formula	space group	case	functional	result
tetragonal InAl2N3	#119	at 10 GPa	ωB97X	computed Eg^dir 8.455 eV
rhombohedral Pb3CdSTe3	#160	-	LDA	formation enthalpy -0.39 eV atom⁻¹